DFT results

As1 Ba2 Ge1 N1 in P2<sub>1</sub>/m by r²SCAN+rVV10 -> nearest neighbours (Ge–N) 1.84 Å, nearest neighbours (Ge–As) 2.64 Å, nearest neighbours (Ba–N) 2.68 Å